Task: estimate the r2SCAN result for a niobium-on-hafnium substitution in BaPbHf2O6 in Amm2, No. 38 (site fraction 1/6).
Answer: lattice constant a 8.287 Å, lattice constant b 5.848 Å, lattice constant c 5.915 Å, mean distance from the doped site to its 6 nearest neighbours 2.046 Å and change in volume per atom -0.876 %

Q: What does PBEsol give for CaPtO3 in P6322?
A: The energy of formation is -1.61 eV/atom.

Task: estimate the HSE06 result for Ba4HfZrO8 in Cmmm, No. 65.
Answer: energy of formation -3.28 eV/atom

Q: What does PBEsol give for a boron-on-carbon substitution (next to 3 Hf and 3 Zr) in Hf4Zr3C2N5 in Cm, No. 8 (site fraction 1/6)?
A: The substitution energy is 1.04 eV.

Q: What does r2SCAN give for the (100) surface of ScZrS in P4/nmm (3.6 Å film)?
A: The work function is 3.22 eV.

Task: estimate the HSE06 result for the (100) surface of Ti4Fe in I4/m (14.1 Å film).
Answer: work function 3.82 eV

Task: estimate the LDA result for O substituting for N (site 2 of 2) in Zr4InN3 in P63/mmc (1 in 18).
Answer: density of states within about 0.4 eV of the Fermi level 0.317 states/eV per atom

Task: estimate the r2SCAN+rVV10 result for a ruthenium-on-iron substitution in Zr2Nb3Fe in R-3m, No. 166 (site fraction 1/4).
Answer: density of states within about 0.4 eV of the Fermi level 0.852 states/eV per atom

Q: What does r2SCAN give for MgAl2Se2S2 in C2, No. 5?
A: The mean electron mass is 0.26 m_e.

Task: estimate the r2SCAN+SOC result for BaV2P2 in I4/mmm.
Answer: density of states within about 0.4 eV of the Fermi level 0.644 states/eV per atom

Task: estimate the r2SCAN+rVV10 result for a gallium-on-germanium substitution (site 3 of 4) in Ge4SSe3 in Pm, No. 6 (doped with 12.5% gallium).
Answer: lattice constant a 4.707 Å, lattice constant b 3.700 Å, lattice constant c 10.43 Å, mean distance from the doped site to its 3 nearest neighbours 2.504 Å and change in volume per atom -1.562 %

Task: estimate the HSE06 result for neutral antisite aluminum on the silver sublattice in AgAlSnSe4 in Imma, No. 74 (cell size N_atoms = 28).
Answer: calculated widest gap near the Fermi level 0.323 eV and calculated gap between filled and empty levels 0.000 eV
As measured, undoped AgAlSnSe4 (tetragonal) has a band gap of 1.85 eV.

Q: What does HSE06 give for silver thioarsenate(100) in Pmn2_1, No. 31 (slab thickness = 15.5 Å)?
A: The mean distance to the nearest neighbour is 2.306 Å, the distance between the film's outermost nuclei is 15.55 Å and the shortest distance between two atoms is 2.144 Å.

Task: estimate the SCAN result for KAgCl3 in C2/c, No. 15 (remark: doubtful: it includes the strain energy of another functional's geometry).
Answer: energy of formation -1.22 eV/atom

Q: What does r2SCAN give for a neutral Ge-on-Ti antisite (15-fold site) in Ti3GeN in Cmcm (30-atom cell)?
A: The density of states within about 0.4 eV of the Fermi level is 0.542 states/eV per atom.

Q: What does PBEsol give for Zr2NiZn3 in P6_3/mmc, No. 194?
A: The density of states within about 0.4 eV of the Fermi level is 0.877 states/eV per atom.